Task: estimate the r2SCAN+U result for orthorhombic FePtO₄ (Cmmm).
Answer: ωp 2.39 eV, r.m.s. Fermi speed 2.42 ×10⁵ m/s, interconnect figure of merit ρλ 22.3 ×10⁻¹⁶ Ω m², minimum unscreened plasma frequency 1.51 eV, maximum plasma energy ħω_p 2.77 eV and resistivity × MFP along the best axis 17.1 ×10⁻¹⁶ Ω m²

Task: estimate the DFT-r2SCAN result for MoCr4Ir (F-43m).
Answer: ωp 3.52 eV, r.m.s. Fermi speed 2.48 ×10⁵ m/s and interconnect figure of merit ρλ 11.2 ×10⁻¹⁶ Ω m²